{"compound": "SnGeSi₃", "space_group": "R3m", "system": "substitutional Sb on the Sn site (site 2 of 2), 1 in 6", "method": "PBEsol", "remark": "doubtful: it relaxed to a cell whose proportions differ from the given one's by over 8%", "substitution energy [eV]": 0.55}
{"compound": "Y₂Sc₂InN₅", "space_group": "R3m", "system": "substitutional Pb on the In site, 1 in 4", "method": "SevenNet-l3i5 (machine-learned potential)", "substitution energy [eV]": 1.92}
{"compound": "In₄P₂AsSb", "space_group": "R3m", "system": "substitutional Al on the In site (next to 3 P and 1 Sb), 1 in 16", "method": "r2SCAN+D3(BJ)", "remark": "doubtful: it includes the strain energy of another functional's geometry", "substitution energy [eV]": -0.17}
{"compound": "chalcopyrite silver gallium diselenide", "space_group": "I-42d", "system": "substitutional Pb on the Ag site, 1 in 8", "method": "PBEsol", "remark": "doubtful: it includes the strain energy of another functional's geometry", "substitution energy [eV]": 1.02}